Compound	Case	Theory	Remark	Result
the aqueous cleavage of the Si-Ge bond of SiH-Ge at a corner of a ten-atom cage cut from silicon and capped with H, as on a (111) face, with Si elsewhere (a cluster model of SiGe) by water	3 further explicit waters, in pure water, associative path	LC-ωPBE-D3(BJ)/SMD//B3LYP-D4	this method missed its lab check	Gibbs energy of the reactant complex relative to the separated reactants (25 °C) 16.6 kJ/mol; Gibbs energy of the first transition state relative to the separated reactants (Si-O forms and 2 H transfers, 25 °C) 116.7 kJ/mol; Gibbs energy of the first intermediate relative to the separated reactants (adduct, 25 °C) 106.2 kJ/mol; Gibbs energy of the second intermediate relative to the separated reactants (with the bond broken and a new group on the center, 25 °C) 127.6 kJ/mol; Gibbs energy of the third transition state relative to the separated reactants (2 H transfers, 25 °C) 124.0 kJ/mol; Gibbs energy of the product complex relative to the separated reactants (25 °C) 0.8 kJ/mol
the reaction cyclo[CCCHCHCHCH]* → cyclo[CCCCHCHCH]* + H* on Si/Ti-terminated Ti5Si3(0001)	-	RPBE//rev-vdW-DF2	not checked against measurements; the program warned about an electronic state	reaction energy (each species adsorbed separately) -0.29 eV